Task: estimate the RPBE ΔSCF on r2SCAN+rVV10 geometries result for a surface W atom (bonded to 10 W, and to S of the adsorbate; level with the adsorbate-free surface's top heavy atom; one of 2 alike) beside intact adsorbed BuSH on W(110) (clean surface) (adsorbed at an areal density of 0.88/nm²) (remark: its lab check passed, but had no case like this; at best metastable, as a reacted form is lower).
Answer: W 4f7/2 binding energy (referenced to the Fermi level, calibrated to one measured line) 31.17 eV and W 4f7/2 core-level shift with respect to the substrate line -0.22 eV